When LiZrRhPb in F-43m is calculated with r2SCAN, the volumetric mass density is 9.77 g/cm^3, the ΔE vs. competing phases is -16 meV/atom and the cohesive energy per atom is 4.49 eV atom⁻¹.

We ran r2SCAN+U on RbFeO2 in Ima2 and found that its volumetric mass density is 4.22 g/cm^3.

Experiment gives AgInSe2 (I-42d) a cohesive energy of 3.122 eV per atom (heat of atomization). Experiment gives AgInSe2 (chalcopyrite, I-42d) a density of 5.81 g/cm³ (X-ray). When AgInSe2 in Pna2_1 is calculated with PBE, the volumetric mass density is 5.45 g/cm^3, the cohesive energy per atom is 2.94 eV atom⁻¹ and the N(E_F) is 0.00 per eV per atom.

We ran r2SCAN on CsCaSb in P4/nmm and found that its volumetric mass density is 3.74 g/cm^3, its ΔE vs. competing phases is -116 meV/atom and its cohesive energy per atom is 2.80 eV atom⁻¹.

Experimentally, KNdSiS4 (monoclinic) has a density of 3.211 g/cm³ (single crystal, X-ray density). When KNdSiS4 in P21 is calculated with r2SCAN+rVV10, the volumetric mass density is 3.23 g/cm^3 and the ΔE vs. competing phases is -47 meV/atom.

When Li3TaS4 in Pmn2_1 is calculated with r2SCAN, the volumetric mass density is 3.05 g/cm^3 and the cohesive energy per atom is 4.42 eV atom⁻¹.

When GeSi2O6 in C2 is calculated with r2SCAN, the volumetric mass density is 3.21 g/cm^3, the ΔE vs. competing phases is 29 meV/atom and the cohesive energy per atom is 5.95 eV atom⁻¹.

When KLi2P in Pmmn is calculated with r2SCAN, the volumetric mass density is 1.61 g/cm^3, the ΔE vs. competing phases is -14 meV/atom and the cohesive energy per atom is 2.51 eV atom⁻¹.

When Li2PdC2 in P-3m1 is calculated with r2SCAN, the volumetric mass density is 3.64 g/cm^3.

When KRuO3 in Fd-3m is calculated with r2SCAN, the volumetric mass density is 4.56 g/cm^3 and the cohesive energy per atom is 4.51 eV atom⁻¹.

When Lu3BO6 in Cmc2_1 is calculated with r2SCAN+rVV10, the volumetric mass density is 9.25 g/cm^3, the ΔE vs. competing phases is 59 meV/atom and the cohesive energy per atom is 7.31 eV atom⁻¹.

When Ba2LaSc3O8 in P4/mmm is calculated with PBE, the volumetric mass density is 5.32 g/cm^3, the ΔE vs. competing phases is -13 meV/atom and the cohesive energy per atom is 6.54 eV atom⁻¹.

We ran r2SCAN on UCu2As2 in P-3m1 and found that its volumetric mass density is 9.11 g/cm^3 and its N(E_F) is 0.38 per eV per atom.

We ran r2SCAN+U on SrNi3O6 in R-3c and found that its volumetric mass density is 4.79 g/cm^3 and its ΔE vs. competing phases is 20 meV/atom.

We ran r2SCAN+rVV10 on Mn(CN2)2 in P-3m1 and found that its volumetric mass density is 2.86 g/cm^3, its ΔE vs. competing phases is 487 meV/atom and its cohesive energy per atom is 5.16 eV atom⁻¹.

We ran r2SCAN on CsP2O4N in Cm and found that its volumetric mass density is 3.47 g/cm^3, its ΔE vs. competing phases is 9 meV/atom and its cohesive energy per atom is 4.96 eV atom⁻¹.

In the lab, LiTaO3 (R3c) shows a density of 7.45 g/cm³ (3m, single crystal). We ran r2SCAN on ferroelectric LiTaO3 and found that its volumetric mass density is 7.45 g/cm^3, its ΔE vs. competing phases is -38 meV/atom and its cohesive energy per atom is 6.56 eV atom⁻¹.

As measured, CaUO4 (R-3m) has a density of 7.45 g/cm³. We ran r2SCAN on CaUO4 in R-3m and found that its volumetric mass density is 7.44 g/cm^3, its ΔE vs. competing phases is -127 meV/atom and its cohesive energy per atom is 6.63 eV atom⁻¹.

We ran PBE on AlCr2O5 in C2/c and found that its volumetric mass density is 4.56 g/cm^3, its ΔE vs. competing phases is 33 meV/atom and its cohesive energy per atom is 5.64 eV atom⁻¹.

We ran r2SCAN on Fe5Co4Sn in R-3m and found that its volumetric mass density is 8.46 g/cm^3, its ΔE vs. competing phases is 163 meV/atom, its cohesive energy per atom is 4.57 eV atom⁻¹ and its N(E_F) is 0.66 per eV per atom.

We ran PBE on β-KSiH3 in Pnma and found that its volumetric mass density is 1.41 g/cm^3, its ΔE vs. competing phases is -55 meV/atom and its cohesive energy per atom is 2.58 eV atom⁻¹.

We ran r2SCAN+rVV10 on RbNaNi2F6 in P4/mmm and found that its volumetric mass density is 4.51 g/cm^3, its ΔE vs. competing phases is 31 meV/atom and its cohesive energy per atom is 4.31 eV atom⁻¹.

When Ba2ScOsO6 in Fm-3m is calculated with r2SCAN, the volumetric mass density is 7.41 g/cm^3, the ΔE vs. competing phases is -121 meV/atom and the cohesive energy per atom is 6.12 eV atom⁻¹.

We ran r2SCAN on Ra2LuBiO6 in Fm-3m and found that its volumetric mass density is 9.68 g/cm^3, its ΔE vs. competing phases is -116 meV/atom and its cohesive energy per atom is 5.27 eV atom⁻¹.